Computed values

Y2ZrRh3 [P-3m1] was studied in LDA, where its D(E) averaged from about 0.4 eV below to about 0.4 eV above EF equals 0.635 states/eV per atom. Within r2SCAN+rVV10, FeCo2PdNi4 [P-4m2] is found to have a D(E) averaged from about 0.4 eV below to about 0.4 eV above EF of 0.776 states/eV per atom, a spin polarisation in the vicinity of the Fermi level of -64.75 % and a maximum site-projected spin moment of 3.050 μ_B. Neutral antisite Sc on the Sr sublattice (Sc_Sr) in In3Sc2Sr [P4/mmm] (24-atom cell) was studied in OFR2, where its D(E) averaged from about 0.4 eV below to about 0.4 eV above EF equals 0.748 states/eV per atom. Neutral antisite Fe on the Zr sublattice (Fe_Zr) (13-fold site) in Al2FeZr6 [P-62m] (27-atom cell) was studied in PBEsol, where its D(E) averaged from about 0.4 eV below to about 0.4 eV above EF equals 1.076 states/eV per atom, its spin polarisation in the vicinity of the Fermi level equals -4.53 %, its total spin magnetic moment of the cell equals 2.51 μ_B and its maximum site-projected spin moment equals 2.566 μ_B. Pt3Rh2 [I4/mmm] was studied in r2SCAN+SOC, where its D(E) averaged from about 0.4 eV below to about 0.4 eV above EF equals 1.467 states/eV per atom. A freestanding sheet of S2V3 was studied in LDA, where its D(E) averaged from about 0.4 eV below to about 0.4 eV above EF equals 0.802 states/eV per atom. Within HSE06, a Be dopant on a Pd site (Be_Pd) (site 2 of 2) in TiAl3-type Pd3Ta (1 in 27) is found to have a D(E) averaged from about 0.4 eV below to about 0.4 eV above EF of 0.285 states/eV per atom. Within r²SCAN, BCGa2V4 [Pm] is found to have a D(E) averaged from about 0.4 eV below to about 0.4 eV above EF of 0.492 states/eV per atom and a mixing energy relative to V2GaC and V2GaB in the R3m structure of -9.869 meV per atom. An As dopant on a Si site (As_Si) (next to 4 C) in disilicon carbide [I-4m2] (1 in 20) was studied in r²SCAN, where its D(E) averaged from about 0.4 eV below to about 0.4 eV above EF equals 0.145 states/eV per atom. Within r²SCAN, Co substituting for Pt in TaMoRu3Pt3 [P-6m2] (1 in 9) is found to have a D(E) averaged from about 0.4 eV below to about 0.4 eV above EF of 0.611 states/eV per atom. Within HSE06, Ge substituting for Si in MgRuRhSi [F-43m] (1 in 8) is found to have a D(E) averaged from about 0.4 eV below to about 0.4 eV above EF of 0.225 states/eV per atom. Within HSE06, neutral antisite Au on the Pt sublattice (Au_Pt) (next to 4 Cu and 8 Pt) in AuCuPt4 [P4/mmm] (24-atom cell) is found to have a D(E) averaged from about 0.4 eV below to about 0.4 eV above EF of 0.686 states/eV per atom.